First-principles data

Q: What does HSE06 give for a (100)-oriented RuCoYGe₂ surface [#119] (6.1 Å thick)?
A: The N(E) within ~0.2 eV of EF is 0.432 states/eV per atom.

Q: What does r2SCAN give for a neutral La vacancy (site 1 of 2) in La8Sb5Te [I-4] (28-atom cell)?
A: The mean outward NN displacement Δr around the defect is -0.018 angstrom and the largest displacement magnitude among host-lattice atoms is 0.354 angstrom.

Task: estimate the LDA result for a sheet of InSeF [C2/m] (1 layer).
Answer: cleaving energy 0.21 J m-2

Q: What does PBEsol give for AlAuZr [#216]?
A: The K0 is 128 GPa.